First-principles data

## Sc4Ti4SiGe3 [I4mm]
WC results
remark: doubtful: it includes the strain energy of another functional's geometry
energy of mixing from ScTiSi and ScTiGe in the P4/nmm structure: -0.253 meV/atom

## Sc2Ti2SiGe [Imma]
revTPSS results
remark: doubtful: it includes the strain energy of another functional's geometry
energy of mixing from ScTiSi and ScTiGe in the P4/nmm structure: 0.277 meV/atom